First-principles data

1. third transition state in the aqueous cleavage of the Si-Cl bond of SiCl2(OH)-Cl by water (helped by HF), 3 further explicit waters, etchant at 1 mol/L, associative path; at this point: Si-Cl breaks and H transfer: ωB97M-V/SMD//B3LYP-D4 Wiberg bond index (WBI) for the Si-Cl bond to the departing group 0.39, central Si atomic charge (IAO) 1.51 e, IAO partial charge of the leaving chlorine atom -0.66 e
2. intermediate in the aqueous cleavage of the Si-Cl bond of SiCl3-Cl by acid hydrolysis with H3O⁺, 3 further explicit waters, etchant at 1 mol/L, associative path; at this point: adduct: ωB97M-V/SMD//B3LYP-D4 Wiberg bond index (WBI) for the Si-Cl bond to the departing group 0.81, central Si atomic charge (IAO) 1.23 e, IAO partial charge of the leaving chlorine atom -0.36 e, Wiberg bond index (WBI) for the new Si-O bond 0.42
3. water-solvated Si(OSiH3)3-Cl, prior to attack on the bond marked by the dash: ωB97M-V/SMD//B3LYP-D4 Wiberg bond index (WBI) for the Si-Cl bond to the departing group 0.84, central Si atomic charge (IAO) 1.79 e, IAO partial charge of the leaving chlorine atom -0.37 e, energy of the highest occupied molecular orbital -11.166 eV, LUMO energy (may be a diffuse state) 0.632 eV
4. second transition state in the aqueous cleavage of the Si-Cl bond of Si(OSiH3)2(OH)-Cl (a cluster model of SiO2 with leftover Cl) by water, 3 further explicit waters, in pure water, associative path; at this point: Si-Cl breaks and 2 H transfers: ωB97M-V/SMD//B3LYP-D4 Wiberg bond index (WBI) for the Si-Cl bond to the departing group 0.37, central Si atomic charge (IAO) 1.84 e, IAO partial charge of the leaving chlorine atom -0.63 e
5. the second transition state in the aqueous cleavage of the Si-Cl bond of Si(SiH3)3-Cl (a cluster model of silicon after a halogen's etch) by water (helped by NH3), 3 further explicit waters, etchant at 1 mol/L, associative path; at this point: Si-Cl breaks and 2 H transfers: ωB97M-V/SMD//B3LYP-D4 Wiberg bond index (WBI) for the Si-Cl bond to the departing group 0.20, central Si atomic charge (IAO) 0.40 e, IAO partial charge of the leaving chlorine atom -0.73 e
6. second transition state in the aqueous cleavage of the Si-Cl bond of Si(OH)3-Cl by acid hydrolysis with H3O⁺, 3 further explicit waters, etchant at 1 mol/L, associative path; at this point: Si-Cl breaks and H transfer: ωB97M-V/SMD//B3LYP-D4 Wiberg bond index (WBI) for the Si-Cl bond to the departing group 0.40, central Si atomic charge (IAO) 1.84 e, IAO partial charge of the leaving chlorine atom -0.67 e
7. second transition state in the aqueous cleavage of the Si-Cl bond of Si(SiH3)3-Cl (a cluster model of silicon after a halogen's etch) by water (helped by H3PO4), 3 further explicit waters, etchant at 1 mol/L, associative path; at this point: Si-Cl breaks and H transfer: ωB97M-V/SMD//B3LYP-D4 Wiberg bond index (WBI) for the Si-Cl bond to the departing group 0.19, central Si atomic charge (IAO) 0.38 e, IAO partial charge of the leaving chlorine atom -0.68 e
8. first transition state in the aqueous cleavage of the Si-Cl bond of Si(OH)3-Cl by F⁻, 3 further explicit waters, etchant at 1 mol/L, associative path; at this point: Si-F forms: ωB97M-V/SMD//B3LYP-D4 Wiberg bond index (WBI) for the Si-Cl bond to the departing group 0.75, central Si atomic charge (IAO) 1.77 e, IAO partial charge of the leaving chlorine atom -0.45 e, Wiberg bond index (WBI) for the incipient Si–F bond 0.17
9. intermediate in the aqueous cleavage of the Si-Cl bond of SiCl(OH)2-Cl by HF2⁻, 3 further explicit waters, etchant at 1 mol/L, associative path; at this point: adduct: ωB97M-V/SMD//B3LYP-D4 Wiberg bond index (WBI) for the Si-Cl bond to the departing group 0.53, central Si atomic charge (IAO) 1.72 e, IAO partial charge of the leaving chlorine atom -0.54 e, Wiberg bond index (WBI) for the new Si-F bond 0.59
10. the intermediate in the aqueous cleavage of the Si-Cl bond of SiH(SiH3)2-Cl (a cluster model of silicon after a halogen's etch) by HF2⁻, 3 further explicit waters, etchant at 1 mol/L, associative path; at this point: adduct: ωB97M-V/SMD//B3LYP-D4 Wiberg bond index (WBI) for the Si-Cl bond to the departing group 0.34, central Si atomic charge (IAO) 0.61 e, IAO partial charge of the leaving chlorine atom -0.69 e, Wiberg bond index (WBI) for the new Si-F bond 0.42
11. second transition state in the aqueous cleavage of the Si-Cl bond of SiH3-Cl by acid hydrolysis with H3O⁺, 3 further explicit waters, etchant at 1 mol/L, associative path; at this point: Si-Cl breaks and H transfer: ωB97M-V/SMD//B3LYP-D4 Wiberg bond index (WBI) for the Si-Cl bond to the departing group 0.24, central Si atomic charge (IAO) 0.94 e, IAO partial charge of the leaving chlorine atom -0.67 e